Computed values

According to HSE, SrMgZnGa$_{2}$ [I$\bar{4}$m2, #119] (under an applied pressure of 3 GPa) has a frequency of the lowest Γ-point optical mode (negative values denote imaginary frequencies) of 98.93 cm-1.
At the PET-OMat-S (machine-learned potential) level, Cu$_{5}$InP [P4/mmm, #123] shows a frequency of the lowest Γ-point optical mode (negative values denote imaginary frequencies) of 83.73 cm-1.
At the GGA-PBEsol level, Fe$_{6}$Ga$_{2}$C [P4/mmm, #123] shows a frequency of the lowest Γ-point optical mode (negative values denote imaginary frequencies) of 141.6 cm-1.
At the r2SCAN+D3(BJ) level, TiSnTe$_{4}$ [P3m1, #156] shows a frequency of the lowest Γ-point optical mode (negative values denote imaginary frequencies) of 17.15 cm-1.
According to PBEsol+U, gallium niobate [I$\bar{4}$, #82] has a frequency of the lowest Γ-point optical mode (negative values denote imaginary frequencies) of 53.01 cm-1.
At the GFN1-xTB (tight binding) level, Rh7Al [Fm-3m] shows a frequency of the lowest Γ-point optical mode (negative values denote imaginary frequencies) of 108.7 cm-1.
At the r²SCAN level, strontium pyroantimonate [Imma, #74] (-1.6% biaxial strain parallel to (001)) shows a frequency of the lowest Γ-point optical mode (negative values denote imaginary frequencies) of 55.71 cm-1, a direction-averaged optical dielectric constant of 3.653 and a zero-frequency electronic refractive index (directional average) of 1.911.
According to PET-OMat-S (machine-learned potential), BaAs [P-62m] has a frequency of the lowest Γ-point optical mode (negative values denote imaginary frequencies) of 62.89 cm-1, a directionally averaged lattice thermal conductivity κ$_{L}$ at 300 K of 1.512 W/m·K, a phonon thermal conductivity κ$_{ph}$ in the plane normal to c at 300 K of 1.522 W/m·K, a c-axis lattice thermal conductivity at 300 K of 1.492 W/m·K and an isotropic average of the lattice thermal conductivity tensor at 300 K in the absence of isotopic disorder of 1.514 W/m·K.
At the GGA-PBEsol level, Lu2BiAsO8 [C2] (+2.4% biaxial strain in the (001) plane) (remark: doubtful: the cells may differ in a second way, such as a distortion that only some of them made, so their differences needn't come from the stated change) shows a frequency of the lowest Γ-point optical mode (negative values denote imaginary frequencies) of 77.06 cm-1 and a direction-averaged optical dielectric constant of 5.303.
According to BEEF-vdW, LaAg [Cmcm, #63] has a frequency of the lowest Γ-point optical mode (negative values denote imaginary frequencies) of 35.96 cm-1.
According to r²SCAN, B2PAs [P-4m2] (at 12 GPa) has a frequency of the lowest Γ-point optical mode (negative values denote imaginary frequencies) of 260.1 cm-1, a directionally averaged lattice thermal conductivity κ$_{L}$ at 300 K of 567.7 W/m·K, a phonon thermal conductivity κ$_{ph}$ in the plane normal to c at 300 K of 608.9 W/m·K, a c-axis lattice thermal conductivity at 300 K of 485.5 W/m·K and an isotropic average of the lattice thermal conductivity tensor at 300 K in the absence of isotopic disorder of 622.4 W/m·K.
According to r²SCAN, SnGe [Imm2, #44] (remark: metallic, and in good metals electrons carry most of the heat; the lattice part leaves out scattering by electrons, so may be too high) has a frequency of the lowest Γ-point optical mode (negative values denote imaginary frequencies) of 59.04 cm-1, a directionally averaged lattice thermal conductivity κ$_{L}$ at 300 K of 21.24 W/m·K and an isotropic average of the lattice thermal conductivity tensor at 300 K in the absence of isotopic disorder of 22.86 W/m·K.
At the r²SCAN level, Li$_{2}$Al$_{2}$Se$_{3}$Te [C2, #5] shows a frequency of the lowest Γ-point optical mode (negative values denote imaginary frequencies) of 72.16 cm-1, a direction-averaged optical dielectric constant of 4.865 and a zero-frequency electronic refractive index (directional average) of 2.206.
At the r²SCAN level, Ni$_{2}$Ga$_{2}$Al [P$\bar{3}$m1, #164] (+0.5% biaxial strain parallel to (0001)) shows a frequency of the lowest Γ-point optical mode (negative values denote imaginary frequencies) of 148.2 cm-1.
At the r²SCAN level, magnesium orthosilicate [P$\bar{3}$m1, #164] (uniaxial [11$\bar{2}$0] strain of +3.6%, laterally clamped) shows a frequency of the lowest Γ-point optical mode (negative values denote imaginary frequencies) of 149.4 cm-1, a direction-averaged optical dielectric constant of 2.700 and a zero-frequency electronic refractive index (directional average) of 1.643. In experiments on unstrained Mg2SiO4 (forsterite), the refractive index is 1.67 (at 589 nm, single value for birefringent crystal).
At the MACE-MPA-0 (machine-learned potential) level, Lu$_{3}$Zr [Pm$\bar{3}$m, #221] shows a frequency of the lowest Γ-point optical mode (negative values denote imaginary frequencies) of 63.87 cm-1.